First-principles data

## Mg4Mo2N (magnesium molybdenum nitride) (I4/mmm, tetragonal)
TM results
volume: 17.2 Å³ per atom

## intermetallic PtNi8 (I4/mmm, tetragonal)
r²SCAN results
volume: 11.2 Å³ per atom

## CSi4 (I41/amd, tetragonal)
r²SCAN results
volume: 15.8 Å³ per atom

## HfNbCPb (P-3m1)
LDA results
density of states within about 0.2 eV of the Fermi level: 0.412 states/eV per atom